Compound & Space group & Case & Functional & Remark & Result \\
\hline
monoclinic Sr$_4$GeSeI$_2$ & P2/m & - & r²SCAN+rVV10 & doubtful: it includes the strain energy of another functional's geometry & E$_{form}$ -1.70 eV/atom \\
tetragonal palladium silver telluride (Pd$_5$AgTe) & P4/mmm & - & HSE06 & - & c$_{33}$ 180.0 GPa; c$_{44}$ 58.44 GPa; Poisson's ratio (Voigt–Reuss–Hill average) 0.355; polycrystalline P-wave velocity 4.264 km s⁻¹; aggregate shear-wave velocity V$_S$ 2.020 km s⁻¹; Debye characteristic temperature from elastic data 262.4 K \\
Hf2AlN3 & Immm & - & PBEsol & - & lowest optical phonon frequency at Γ (imaginary shown as negative) 143.0 cm⁻¹ \\
rhombohedral strontium thorium chloride (SrThCl$_6$) & R$\bar{3}$ & - & MS0 & - & E$_{form}$ -2.42 eV/atom \\
cubic Ra$_2$MgSeO$_6$ & Fm$\bar{3}$m & - & PET-MAD-S 1.6 (machine-learned potential) & without LO-TO splitting & ω$_{max}$(Γ) 623 cm⁻¹ \\
NdRuAsO & P4/nmm & - & PBEsol+DMFT & - & largest screened d-shell local moment in the paramagnetic phase 0.096 μB; largest instantaneous d-shell magnetic moment 1.473 μB; quasiparticle mass enhancement 1.151 \\
orthorhombic BaMg$_2$SeS$_2$ & Immm & uniaxial strain ∥ [001]: +1.5% & r2SCAN & - & distance from S to its farthest first-shell neighbor 2.626 Å; mean lateral strain ε$_{lat}$ -0.366 % \\
monoclinic Tl$_3$TeBr & C2/m & - & HSE06 & - & theoretical bandgap energy 0.87 eV \\